## hydroxylated monoclinic HfO2(-111), with 2.3 terminal OH and 2.3 bridging OH per nm², one impact of a neutral 50 eV Ar atom, incident along the normal, aimed at a point 0.1 Å from the highest Hf atom, on a line that passes 1.78 Å from O 0.7 Å below the top and 0.10 Å from Hf 1.7 Å below the top, slab at 0 K
r2SCAN molecular dynamics results
remark: not checked against measurements; the pseudopotentials make the closest collision's repulsion too high; one trajectory, not a mean
θ_out of reflected Ar w.r.t. the surface normal: 9 deg
angle between the incoming and outgoing velocity vectors of the reflected argon: 171 deg